Computed values

Crystal & Symmetry & System & Functional & Remark & Result & experimental value \\
\hline
Re$_{7}$Ni$_{9}$ & I4/mmm & - & r²SCAN+DMFT at 600 K with a fixed double counting, paramagnetic, with an assumed rate for phonons & with mostly assumed scattering & DMFT-calculated specific electrical resistance at 600 K 31 μΩ·cm; thermoelectric power calculated within DMFT at 600 K -8.9 uV/K & - \\
indium telluride chloride & P2$_{1}$/c & - & DFT-HSE06 & - & calculated band-gap energy 2.53 eV & - \\
BaMg5As4 & P-3m1 & - & r²SCAN+rVV10 & - & cell volume per atom 23.8 Å³ per atom & - \\
Zr$_{2}$NiSi & Amm2 & - & DFT-r2SCAN & - & modulus of rigidity (G) 66 GPa; Young's modulus E 171 GPa & - \\
RbCuHfSe$_{3}$ & P2$_{1}$/m & - & strained cells' levels (r²SCAN, without spin-orbit coupling) & - & deformation potential Ξ of the conduction band 1.5 eV & - \\
Mg$_{4}$VO$_{5}$ & R$\bar{3}$m & temperature: 300 & Boltzmann equation in the hybrid HSE06 & - & phonon ⟨Γ/ω⟩ at 300 K (HSE06, BTE) 0.77 %; fractional contribution of the wave-like channel to κ$_{ph}$ at T = 300 K (BTE, HSE06 force constants) 2.08 % & - \\
barium manganese tantalate & P$\bar{3}$m1 & - & r²SCAN+U & - & largest atom-resolved magnetic moment 4.25 μB; saturation magnetization 0.00 T; ferromagnetic stabilization energy relative to the lowest competing magnetic order -3 meV per magnetic atom & - \\
calcium telluride & I$\bar{4}$m2 & - & r²SCAN+rVV10 & - & mass density 3.73 g cm⁻³; cohesive energy (E$_{coh}$) 3.99 eV per atom & CaTe (B1, Fm-3m): density 4.33 g/cm³; CaTe (Fm-3m): cohesive energy 662 kJ/mol (heats of formation) \\
bismuth tetroxide & C2/c & - & r²SCAN+rVV10 & - & bulk modulus B$_{0}$ 93 GPa & - \\
LaCuSe2 & P21/c & - & MPB, on r²SCAN with the gap of HSE06 & - & smallest centre-to-centre separation of a waveguide pair at λ = 1310 nm 1031 nm & - \\
Ni3Cu5 & Cmmm & - & DFT-r2SCAN & - & modulus of rigidity (G) 65 GPa; Young's modulus E 174 GPa & - \\
NbCoB2 & Pnma & (110) surface & DFT-r2SCAN & - & specific surface energy 3.15 J/m2 & - \\
BiCrO$_{4}$F & P2$_{1}$/c & temperature: 300 & r²SCAN+U & - & lattice thermal conductivity along the most conductive direction at 300 K (BTE, r2SCAN+U) 1.14 W/m-K; average lattice thermal conductivity of the isotopically pure crystal at 300 K (BTE, r2SCAN+U) 0.95 W/m-K; 4-phonon to total scattering rate ratio τ$_{4ph}$⁻¹/τ$_{tot}$⁻¹ for heat-carrying modes (phonon BTE, r2SCAN+U, 300 K) 17.0 %; MFP above which phonons contribute half of κ$_{L}$ at 300 K from the Boltzmann transport equation with r²SCAN+U 5.9 nm; κ$_{L}$ along a at 300 K (BTE, r2SCAN+U) 0.89 W/m-K; b-axis κ$_{L}$ at 300 K from the phonon BTE with r2SCAN+U 0.81 W/m-K & - \\
defect chalcopyrite HgIn$_{2}$Te$_{4}$ & - & - & r²SCAN+rVV10 & - & total magnetic moment per atom 0.00 μB/atom & - \\
Mn3SiC & Cmcm & - & DFT-r2SCAN & - & largest atom-resolved magnetic moment 2.42 μB; saturation magnetization 1.58 T; modulus of the electron spin polarization P(E$_{F}$) 37 %; ferromagnetic stabilization energy relative to the lowest competing magnetic order 57 meV per magnetic atom & - \\
RhCu$_{2}$Ga$_{7}$ & P4/mnc & - & DFT-r2SCAN & - & mass density 7.79 g cm⁻³; energy relative to the most stable decomposition products 28 meV atom⁻¹; cohesive energy (E$_{coh}$) 3.52 eV per atom; electronic density of states at the Fermi level N(E$_{F}$) 0.22 per eV per atom & - \\
Ba4GaO & P21/m & (101) surface & DFT-r2SCAN & perhaps lowered by a distortion & specific surface energy 0.35 J/m2 & - \\
Na$_{2}$CdSnS$_{4}$ & I$\bar{4}$ & - & HSEsol & - & high-frequency dielectric constant ε$_{∞}$ 4.07; lowest optical phonon frequency at Γ 73 cm^-1; highest Γ-point phonon frequency including LO–TO splitting 389 cm^-1 & - \\
(010) Dy$_{2}$Ni$_{2}$Cd$_{3}$ surface & Cmmm & no spin & DFT-r2SCAN & - & specific surface energy 0.89 J/m2 & - \\
La$_{2}$AlSi$_{3}$ & Imm2 & - & DFT-r2SCAN & - & bulk modulus B$_{0}$ 80 GPa & - \\
CdInSbS & R3m & - & r²SCAN+rVV10 & - & bulk modulus B$_{0}$ 50 GPa & - \\
ordered Ta$_{0.25}$Nb$_{0.75}$C & Cmmm & - & DFT-r2SCAN & - & total magnetic moment per atom 0.00 μB/atom & - \\
indium(III) arsenide & - & - & DFT-HSE06 & - & calculated band-gap energy 0.43 eV & band gap 0.36 eV (sphalerite, at Γ) \\
Ho3CrC3 & Cmcm & - & DFT-r2SCAN & - & ΔH$_{f}$ -0.47 eV per atom & - \\
Hf3Zn5 & Cmcm & - & r²SCAN+rVV10 & - & unscreened plasma frequency along a 3.65 eV; unscreened plasma frequency along b 3.26 eV; plasma frequency along the c axis 3.34 eV; plasma frequency maximized over polarization directions 3.65 eV & - \\
tetragonal spinel iron(II) chromite & - & - & r²SCAN+U & - & mass density 5.02 g cm⁻³; energy relative to the most stable decomposition products -50 meV atom⁻¹ & FeCr2O4 (spinel, Fd-3m): density 5.11 g/cm³ (X-ray density) \\
TiPtZn$_{2}$ & Fm$\bar{3}$m & - & DFT-r2SCAN & - & calculated band-gap energy 0.00 eV & - \\
Tb$_{7}$MnI$_{12}$ & R$\bar{3}$ & - & DFT-r2SCAN & - & cell volume per atom 38.2 Å³ per atom & - \\
LSO (lutetium oxyorthosilicate) & - & (110) slab & DFT-r2SCAN & - & specific surface energy 1.39 J/m2 & - \\
Rb$_{2}$Sb$_{4}$S$_{7}$ & P$\bar{1}$ & - & r²SCAN with independent particles and HSE06's gap & - & difference in optical absorption threshold between polarizations 0.11 eV; IPA optical dielectric constant 6.72; photovoltaic efficiency limit for an absorber thickness of 500 nm 7.5 %; α at λ = 589 nm 0.00 per μm & - \\
Cu$_{2}$InTe$_{3}$ & Cc & - & r²SCAN+rVV10 & - & ΔH$_{f}$ -0.24 eV per atom & - \\
B2 ScMg & Pm-3m & (110) surface & DFT-r2SCAN & - & work function φ 3.86 eV & - \\